Within GGA-PBEsol, CdZn5SSe5 (Cm) (+3.6% shear strain between [001] and [010]) is found to have a lowest q = 0 optical phonon frequency ν_opt (minus sign if imaginary) of 37.98 cm-1.
Within DFT-LDA, CsWBr6 (R-3m, rhombohedral) (+1.5% (0001) biaxial strain) is found to have a lowest q = 0 optical phonon frequency ν_opt (minus sign if imaginary) of -33.99 cm-1.
Lu2PbI2 (R-3m, rhombohedral) (-0.75% (0001) biaxial strain) was studied in rVV10, where its lowest q = 0 optical phonon frequency ν_opt (minus sign if imaginary) equals 54.01 cm-1.
Nb5Ge (Cmmm) was studied in GGA-PBEsol, where its lowest q = 0 optical phonon frequency ν_opt (minus sign if imaginary) equals 84.86 cm-1, its electron-phonon coupling strength λ equals 0.656 and its mean free path of electrons at 300 K equals 3.009 nm.
ZnWSe4 (C2/c, monoclinic) (at a pressure of 3 GPa) was studied in rVV10, where its lowest q = 0 optical phonon frequency ν_opt (minus sign if imaginary) equals 29.43 cm-1.
Cd3HgS2Se2 (R3m, rhombohedral) (+2% (10-10) biaxial strain) was studied in GGA-PBEsol, where its lowest q = 0 optical phonon frequency ν_opt (minus sign if imaginary) equals 24.41 cm-1.
Within GGA-PBEsol, BeCu2SiTe4 (I-42m) is found to have a lowest q = 0 optical phonon frequency ν_opt (minus sign if imaginary) of 63.03 cm-1.
TaRh2Ru (P4/mmm, tetragonal) was studied in GGA-PBEsol, where its lowest q = 0 optical phonon frequency ν_opt (minus sign if imaginary) equals 135.1 cm-1, its phonon-limited basal-plane resistivity at 300 K equals 11.45 μΩ·cm, its c-axis resistivity due to electron-phonon scattering at 300 K equals 9.402 μΩ·cm, its electron-phonon coupling strength λ equals 0.414 and its mean free path of electrons at 300 K equals 8.680 nm.
Within r2SCAN meta-GGA, Mg5S3SeTe (Imm2) (at 0.5 GPa) is found to have a lowest q = 0 optical phonon frequency ν_opt (minus sign if imaginary) of 49.72 cm-1, a mean electronic dielectric constant ε∞ of 4.175 and a long-wavelength refractive index n∞ averaged over polarisation directions of 2.043.
Ti4Co7Ni (P2/m, monoclinic) was studied in EAM (force field), where its lowest q = 0 optical phonon frequency ν_opt (minus sign if imaginary) equals 67.12 cm-1.
Within GGA-PBEsol, VW3CN3 (Amm2, orthorhombic) is found to have a lowest q = 0 optical phonon frequency ν_opt (minus sign if imaginary) of 139.7 cm-1, an electron-phonon coupling strength λ of 0.488 and a mean free path of electrons at 300 K of 6.415 nm.
Within DFT-LDA, BiSeBr (P2_1/m, monoclinic) (sheared by +3.38% between the [010] and [100] axes) is found to have a lowest q = 0 optical phonon frequency ν_opt (minus sign if imaginary) of 28.77 cm-1.
Within r2SCAN meta-GGA, In5PAs2Sb2 (Imm2, orthorhombic) is found to have a lowest q = 0 optical phonon frequency ν_opt (minus sign if imaginary) of 40.13 cm-1.
Rh2NiIn4 (I4/mmm) was studied in HSE06 hybrid DFT, where its lowest q = 0 optical phonon frequency ν_opt (minus sign if imaginary) equals 41.82 cm-1.
In4AlAs3Sb2 (R3m, rhombohedral) was studied in MACE-MPA-0 (machine-learned potential), where its lowest q = 0 optical phonon frequency ν_opt (minus sign if imaginary) equals 26.86 cm-1.
HfPtPdCu (I-4m2, tetragonal) (+2.4% (001) biaxial strain, out-of-plane dimension fixed) was studied in r2SCAN meta-GGA, where its lowest q = 0 optical phonon frequency ν_opt (minus sign if imaginary) equals 108.5 cm-1.
Within GGA-PBEsol, Al2B3N5 (R3m, rhombohedral) (at a pressure of 20 GPa) is found to have a lowest q = 0 optical phonon frequency ν_opt (minus sign if imaginary) of 118.0 cm-1, an average κL at 300 K of 140.7 W/(m·K), a basal-plane (⊥ c) lattice thermal conductivity at T = 300 K of 179.8 W/(m·K) and a directionally averaged lattice thermal conductivity at 300 K without isotope scattering of 149.9 W/(m·K).
PdGe (P2_13, cubic) was studied in HSE06 hybrid DFT, where its lowest q = 0 optical phonon frequency ν_opt (minus sign if imaginary) equals 58.06 cm-1.
Within MACE-MPA-0+D3(BJ) (machine-learned potential), Al4Se4BrClI2 (P1, triclinic) is found to have a lowest q = 0 optical phonon frequency ν_opt (minus sign if imaginary) of 37.71 cm-1.
Within GGA-PBEsol, Cu2CdGeSe2S2 (P1, triclinic) is found to have a lowest q = 0 optical phonon frequency ν_opt (minus sign if imaginary) of 57.99 cm-1.
CaCu2SiSe4 (I-42m) (on the lattice of CaCu2SiS4) was studied in SevenNet-0 (machine-learned potential), where its lowest q = 0 optical phonon frequency ν_opt (minus sign if imaginary) equals -51.21 cm-1.
Within PET-OMat-S (machine-learned potential), In4N3Sb (Pm) is found to have a lowest q = 0 optical phonon frequency ν_opt (minus sign if imaginary) of 48.83 cm-1.
hcp Au (P6_3/mmc, hexagonal) (-1% uniaxial deformation along [11-20]) was studied in DFT-LDA, where its lowest q = 0 optical phonon frequency ν_opt (minus sign if imaginary) equals 32.31 cm-1.
Within r2SCAN meta-GGA, Al5As2P3 (R3m, rhombohedral) (+1.5% (0001) biaxial strain, out-of-plane dimension fixed) is found to have a lowest q = 0 optical phonon frequency ν_opt (minus sign if imaginary) of 65.56 cm-1, a mean electronic dielectric constant ε∞ of 7.733, a long-wavelength refractive index n∞ averaged over polarisation directions of 2.781 and an optical birefringence (extraordinary minus ordinary) of -0.020.